monoclinic HfO2 (P21/c), Mg on Hf's site next to Ta on Hf's site, charge -1, atom: Mg with 7 O at 2.04 to 2.47 Å, part of the defect by r2SCAN ΔSCF (remark: such values missed their lab check, which had only other elements; the frozen core may make Mg's shifts 10 to 20% too large) => Mg 2p binding energy minus that of magnesium substituting for hafnium in charge state -2 0.33 eV, initial-state component of the Mg 2p XPS chemical shift, referenced to magnesium substituting for hafnium in the -2 charge state 0.33 eV, final-state contribution to the Mg 2p core-level shift relative to Mg on the Hf site in charge state -2 0.00 eV